According to ωB97M-V/C-PCM//B3LYP-D4, NH3-facilitated water attack on cluster-modeled GaP (Ga(OH)2(H2O)-PH2) with Ga-P bond rupture in an aqueous medium (3 further explicit waters, etchant at 1 mol/L, hydrolysis) (remark: this method missed its lab check; in ωB97M-V/SMD it lies below a neighboring minimum, so is no barrier from that side; includes the metal's uptake of water; the metal may hold too few waters) has a free-energy change from the separated reactants to the second transition state (Ga–P bond scission accompanied by hydrogen transfer) at 25 °C of -3.9 kJ mol⁻¹. According to PBE0-D3(BJ)/SMD//B3LYP-D4, H3O⁺-assisted cleavage of the Si–N bond by HF in water for the Si(CH3)(NH2)2-NHSiH3 cluster model of SiCN (3 further explicit waters, etchant at 1 mol/L, its parts already together, associative path) (remark: this method missed its lab check; in ωB97M-V/SMD it lies below a neighboring minimum, so is no barrier from that side) has a ΔG(separated reactants → TS2) at 25 °C with 2 H transfers in TS2 of -60.5 kJ mol⁻¹ and a Gibbs free energy of TS3 (H transfer) relative to the separated reactants at 25 °C of -57.6 kJ mol⁻¹.